r2SCAN+SOC run on Hf4TiN5 in I4/m, (001) surface, 4.5 Å film finished: electronic DOS in a window of about ±0.2 eV centered on the Fermi energy = 0.539 states/eV per atom
r2SCAN+SOC run on ZrTaRu(100) slab in I4mm, 11.1 Å thick film finished: electronic DOS in a window of about ±0.2 eV centered on the Fermi energy = 0.670 states/eV per atom
r2SCAN+SOC run on ScZrIrAg(110) slab in F-43m, 9.3 Å thick film finished: electronic DOS in a window of about ±0.2 eV centered on the Fermi energy = 0.780 states/eV per atom
HSE06 run on Ti2Co2Pd in P4/mbm finished: electronic DOS in a window of about ±0.2 eV centered on the Fermi energy = 0.680 states/eV per atom
HSE06 run on LaAu2 in Imma finished: electronic DOS in a window of about ±0.2 eV centered on the Fermi energy = 0.639 states/eV per atom
r2SCAN+SOC run on ScZr4In(010) slab in Cmmm, 14.1 Å thick film finished: electronic DOS in a window of about ±0.2 eV centered on the Fermi energy = 1.498 states/eV per atom
BLYP run on Ru3Ga2Al(010) slab in Cmmm, 19.0 Å thick film finished: electronic DOS in a window of about ±0.2 eV centered on the Fermi energy = 0.950 states/eV per atom
r2SCAN+rVV10 run on ZrCoSi in Pnma, (100) surface, 9.6 Å film finished: electronic DOS in a window of about ±0.2 eV centered on the Fermi energy = 0.587 states/eV per atom
AM05 run on AuZn5 in P21/m, (010) surface, 4.0 Å film finished: electronic DOS in a window of about ±0.2 eV centered on the Fermi energy = 0.420 states/eV per atom
vdW-DF3-opt1 run on Nb6Mo5Mn in Immm, (001) surface, 20.2 Å film finished: electronic DOS in a window of about ±0.2 eV centered on the Fermi energy = 0.756 states/eV per atom
HSE06 run on Au2Sn(101) slab in I4/mmm, 17.0 Å thick film finished: electronic DOS in a window of about ±0.2 eV centered on the Fermi energy = 0.289 states/eV per atom
HSE06 run on AlB2-type scandium diboride(10-11) slab, 12.8 Å thick film finished: electronic DOS in a window of about ±0.2 eV centered on the Fermi energy = 0.186 states/eV per atom